First-principles data

## orthorhombic Pd2Al (space group Pnma, No. 62), Au_{Al}, 1 out of 8
HSE12s results
N(E) within ~0.4 eV of E_F: 0.291 states/eV per atom

## triclinic Ta2WMoSe8 (space group P1, No. 1), As_{Se} (site 7 of 8), 1 out of 16
hybrid DFT (HSE06) results
remark: doubtful: the cells may differ in a second way, such as a distortion that only some of them made, so their differences needn't come from the stated change
N(E) within ~0.4 eV of E_F: 0.287 states/eV per atom

## trigonal Sr3Fe2SnO9 (space group P-3, No. 147), Sn_{Fe}⁰, 45-site supercell
r2SCAN+rVV10 results
N(E) within ~0.4 eV of E_F: 0.058 states/eV per atom
spin polarisation near the Fermi level: 87.55 %
net magnetic moment of the simulation cell (spin only): 20 μ_B
largest local spin magnetic moment μ_spin: 3.489 μ_B

## orthorhombic Pt2Cu5Ge (space group Pbam, No. 55), Ag_{Pt}, 1 out of 8
hybrid DFT (HSE06) results
N(E) within ~0.4 eV of E_F: 0.249 states/eV per atom

## orthorhombic ZrTiN (space group Pmmn, No. 59), P_{N}, 1 out of 8
DFT (PBEsol) results
N(E) within ~0.4 eV of E_F: 0.676 states/eV per atom

## Ba5Ga5Sn (space group P-6m2)
DFT (r2SCAN) results
N(E) within ~0.4 eV of E_F: 0.360 states/eV per atom

## orthorhombic Y4Co3Ga (space group Pmm2, No. 25)
DFT (PBEsol) results
N(E) within ~0.4 eV of E_F: 1.026 states/eV per atom
spin polarisation near the Fermi level: -15.23 %
largest local spin magnetic moment μ_spin: 0.715 μ_B

## Sr2Pd4ZnP3 (space group C222)
DFT (PBEsol) results
N(E) within ~0.4 eV of E_F: 0.474 states/eV per atom

## rhombohedral Mg3Rh3Ge (space group R-3m, No. 166), In_{Mg}, 1 out of 12
DFT (PBEsol) results
N(E) within ~0.4 eV of E_F: 0.281 states/eV per atom

## Sc3GeN2 (space group P63/mmc), neutral Sc vacancy (3-fold site), 36-atom cell
DFT-LDA results
N(E) within ~0.4 eV of E_F: 0.216 states/eV per atom

## PrNi5 (space group P6/mmm)
DFT (PBEsol) results
N(E) within ~0.4 eV of E_F: 2.015 states/eV per atom
spin polarisation near the Fermi level: 69.36 %
largest local spin magnetic moment μ_spin: 1.710 μ_B

## δ′-Ti2N (space group I41/amd, No. 141), Al_{Ti}, 25% Al doping
hybrid DFT (HSE06) results
N(E) within ~0.4 eV of E_F: 0.250 states/eV per atom

## BaPtCu (space group P-6m2), Ni substituting for Pt, 1 in 8
hybrid DFT (HSE06) results
N(E) within ~0.4 eV of E_F: 0.306 states/eV per atom

## orthorhombic Ta3Mo (space group Immm, No. 71), V_{Ta}⁰ (site 1 of 2), 36-site supercell
DFT (PBEsol) results
N(E) within ~0.4 eV of E_F: 1.026 states/eV per atom

## TiAu2 (space group I4/mmm), Cd substituting for Au, 1 in 18
DFT-LDA results
N(E) within ~0.4 eV of E_F: 0.874 states/eV per atom
spin polarisation near the Fermi level: 12.14 %
net magnetic moment of the simulation cell (spin only): 2.356 μ_B
largest local spin magnetic moment μ_spin: 0.248 μ_B

## tetragonal CuIn2 (space group I41/acd, No. 142), Cu_{In}⁰ (10-fold site), 24-site supercell
DFT (r2SCAN) results
N(E) within ~0.4 eV of E_F: 0.305 states/eV per atom

## Fe6CoPtNi4 (space group Cm), neutral Fe vacancy (site 3 of 6), 36-atom cell
DFT (r2SCAN) results
N(E) within ~0.4 eV of E_F: 0.698 states/eV per atom
spin polarisation near the Fermi level: -61.15 %
net magnetic moment of the simulation cell (spin only): 64.35 μ_B
largest local spin magnetic moment μ_spin: 3.146 μ_B

## monoclinic NbTi5C6 (space group P2/m, No. 10), V_{C}⁰ (site 2 of 4), 24-site supercell
r2SCAN+SOC results
N(E) within ~0.4 eV of E_F: 0.250 states/eV per atom

## hexagonal Hf6RuAl2 (space group P-62m, No. 189), Ru_{Hf}⁰ (13-fold site), 27-site supercell
hybrid DFT (HSE06) results
N(E) within ~0.4 eV of E_F: 0.660 states/eV per atom

## 1T-ZrTe2, Pd_{Zr}, 1 out of 9
HISS+SOC results
N(E) within ~0.4 eV of E_F: 0.211 states/eV per atom

## WSnS4 (space group Cm), Nb substituting for W, 1 in 6
r2SCAN+rVV10 results
N(E) within ~0.4 eV of E_F: 0.309 states/eV per atom

## Zr4In2N (space group I41/amd), Mo substituting for Zr (14-fold site), 1 in 16
DFT (PBEsol) results
N(E) within ~0.4 eV of E_F: 0.642 states/eV per atom

## Au4InSn2 (space group Pbam)
MS1 results
remark: doubtful
N(E) within ~0.4 eV of E_F: 0.301 states/eV per atom

## monoclinic Sr3Ag9In2 (space group C2/m, No. 12), La_{Sr} (18-fold site), 1 out of 6
r2SCAN+SOC results
N(E) within ~0.4 eV of E_F: 0.428 states/eV per atom

## MoIr7 (space group Fm-3m)
SCAN results
N(E) within ~0.4 eV of E_F: 0.709 states/eV per atom

## Ir3S8 (space group R-3), O substituting for S (3-fold site), 1 in 24
MS-B86bl results
N(E) within ~0.4 eV of E_F: 0.220 states/eV per atom

## trigonal Y3Pt2AuZn3 (space group P31m, No. 157)
DFT (PBEsol) results
N(E) within ~0.4 eV of E_F: 0.638 states/eV per atom

## tetragonal MnCoZn2 (space group P4mm, No. 99), Cu_{Zn} (next to 4 Co and 8 Zn), 1 out of 16
SOGGA results
N(E) within ~0.4 eV of E_F: 0.778 states/eV per atom
spin polarisation near the Fermi level: -22.32 %
net magnetic moment of the simulation cell (spin only): 5.428 μ_B
largest local spin magnetic moment μ_spin: 2.995 μ_B

## monoclinic Ti2Nb2Ge7Si (space group C2, No. 5)
vdW-DF3-opt1 results
N(E) within ~0.4 eV of E_F: 0.367 states/eV per atom

## trigonal UCu2As2 (space group P-3m1, No. 164)
DFT (PBEsol) results
N(E) within ~0.4 eV of E_F: 1.022 states/eV per atom
spin polarisation near the Fermi level: 91.24 %
largest local spin magnetic moment μ_spin: 1.831 μ_B

## YAu8Al4 (space group P-1), neutral Au-on-Al antisite, 26-atom cell
hybrid DFT (HSE06) results
N(E) within ~0.4 eV of E_F: 0.294 states/eV per atom

## trigonal Co5Ni2Ge4 (space group P3m1, No. 156)
DFT (r2SCAN) results
N(E) within ~0.4 eV of E_F: 0.614 states/eV per atom
spin polarisation near the Fermi level: -32.27 %
largest local spin magnetic moment μ_spin: 1.985 μ_B